DFT results

r2SCAN and HSE06 gives hexagonal Gd3NiAlS7 (P6_3) (remark: signs depend on the cell's orientation) a piezoelectric strain tensor component d14 of -0.3 pC/N, a piezoelectric strain tensor component d15 of 2.8 pC/N, a piezoelectric strain tensor component d31 of 4.0 pC/N and a piezoelectric strain tensor component d33 of -12.1 pC/N.

r2SCAN with spin–orbit coupling predicts that free carriers (electrons) in monoclinic thorium silicate (P2_1/c) (remark: The electrons are so heavy that they may hop rather than move in bands, which the calculation assumes) has a Seebeck coefficient S at T = 600 K and doping concentration 1e+18 cm⁻³ of -831 uV/K, a Seebeck coefficient S at T = 600 K and doping concentration 1e+19 cm⁻³ of -632 uV/K, a Seebeck coefficient S at T = 600 K and doping concentration 1e+20 cm⁻³ of -434 uV/K and a Seebeck coefficient S at T = 600 K and doping concentration 1e+21 cm⁻³ of -234 uV/K.

DFT-r2SCAN predicts that B1 indium nitride (at 300 K) has an upper cut-off frequency enclosing 50% of the integrated spectral thermal conductivity κ(ω) for 100 nm grains of 125 cm-1 and an upper cut-off frequency enclosing 90% of the integrated spectral thermal conductivity κ(ω) for 100 nm grains of 335 cm-1.

r2SCAN with spin–orbit coupling gives holes in BaCdS2 (Pnma) a (PF/τ)_max (300 K) of 17 ×10¹⁰ W/(m K² s), a (PF/τ)_max (600 K) of 35 ×10¹⁰ W/(m K² s) and a (PF/τ)_max (900 K) of 45 ×10¹⁰ W/(m K² s).

DFT-HSE06 predicts that holes in Er2O2S (P-3m1) has a Seebeck coefficient S at room temperature and doping concentration 1e+18 cm⁻³ of 616 uV/K, a Seebeck coefficient S at room temperature and doping concentration 1e+19 cm⁻³ of 418 uV/K, a Seebeck coefficient S at room temperature and doping concentration 1e+20 cm⁻³ of 224 uV/K and a Seebeck coefficient S at room temperature and doping concentration 1e+21 cm⁻³ of 57 uV/K.

DFT-r2SCAN gives tetragonal AgCd2AlS4 (I-42m) a frequency of the strongest IR mode of 429 cm-1, an intensity of the strongest IR band of 924 km/mol, a combined IR intensity of all vibrational modes of 2554 km/mol and a maximum polar-mode LO frequency ωLO of 459 cm-1.

DFT-r2SCAN predicts that rhombohedral silver indium sulfide (R-3m) has a heat capacity per unit mass at constant volume and 298 K of 0.321 kJ/(kg K).

DFT-r2SCAN predicts that orthorhombic ordered TiGe1.5Si0.5 (C222_1) (at 600 K) (remark: metallic, and in good metals electrons carry most of the heat; by r2SCAN, their part is 53 W/(m K) at 300 K; the lattice part leaves out scattering by electrons, so may be too high) has a phonon thermal conductivity of 4.0 W/m-K, a monoisotopic lattice thermal conductivity of 4.1 W/m-K, a lattice thermal conductivity at a grain size of 100 nm of 2.7 W/m-K, a thermal diffusivity α (lattice only) of 1.5 mm²/s, a heat capacity at constant volume (Cv) of 2.64 MJ/(m³ K) and a specific-heat-weighted anharmonic phonon linewidth in percent of frequency of 2.1.

r2SCAN+U predicts that infinite-layer SrFeO2 (at 600 K) has a phononic part of the thermal conductivity for heat flow along the crystallographic a axis of 4.3 W/m-K, a κL,b of 4.3 W/m-K and a lattice thermal conductivity along the c axis of 2.3 W/m-K.

r2SCAN+U predicts that tetragonal BaCaMn2O5 (P4/mmm) (at 600 K) has a median free path of the heat carriers of 8.0 nm, a median group velocity of heat-carrying phonons of 3.3 km/s and a thermal-conductivity-weighted median phonon lifetime of 2.9 ps.

HSE06 with spin–orbit coupling gives holes in Y3SbO3 (C2/m) a Seebeck coefficient S at T = 900 K and doping concentration 1e+18 cm⁻³ of 550 uV/K, a Seebeck coefficient S at T = 900 K and doping concentration 1e+19 cm⁻³ of 448 uV/K, a Seebeck coefficient S at T = 900 K and doping concentration 1e+20 cm⁻³ of 254 uV/K and a Seebeck coefficient S at T = 900 K and doping concentration 1e+21 cm⁻³ of 76 uV/K.

r2SCAN+rVV10 gives 1T-Gd2CCl2 (P-3m1) a hull distance of 13 meV atom⁻¹, an energy of cohesion of 5.55 eV/atom and a crystallographic density Dx of 5.88 g/cm^3.